Computed values

With r²SCAN+rVV10, we obtain for trigonal Ti2BaSe5 [P-3m1] a volume per atom of 24 Å³/atom. With r²SCAN+U, we obtain for BaNi2SiO6 [P1] a volume per atom of 12 Å³/atom. With r2SCAN, we obtain for BaAlSn3 [P-3] a volume per atom of 33 Å³/atom. With r2SCAN, we obtain for orthorhombic Y2Sr2O5 [Pnma] a volume per atom of 17 Å³/atom. Calculations on orthorhombic Cu2Ba2Se3 [Pbam] with r2SCAN yield a volume per atom of 26 Å³/atom. With r²SCAN+rVV10, we obtain for monoclinic GaMnMg2LaP4 [P21/c] a volume per atom of 23 Å³/atom. With r2SCAN, we obtain for Mn3Cu2 [I4/mmm] a volume per atom of 13 Å³/atom. With revTPSS, we obtain for Y4Rh7Ge6 [Im-3m] a volume per atom of 17 Å³/atom. Calculations on orthorhombic MnNb3P4 [Pmm2] with r²SCAN+rVV10 yield a volume per atom of 15 Å³/atom. Calculations on triclinic B2O2S [P1] with r²SCAN+rVV10 yield a volume per atom of 14 Å³/atom. Calculations on La2MgGeO6 [P21/c] with r2SCAN yield a volume per atom of 12 Å³/atom. Calculations on orthorhombic Zn3O2S [Pmc21] with r²SCAN+rVV10 yield a volume per atom of 14 Å³/atom. Calculations on Zr2Nb6Mn9Si2 [P-6m2] with r2SCAN yield a volume per atom of 15 Å³/atom. With r2SCAN, we obtain for rhombohedral VTaGe2 [R3] a volume per atom of 16 Å³/atom. Calculations on monoclinic RuCr6 [P21/m] with r2SCAN yield a volume per atom of 13 Å³/atom. With r²SCAN+U, we obtain for rhombohedral Mo2AlFe5O12 [R3] a volume per atom of 10 Å³/atom.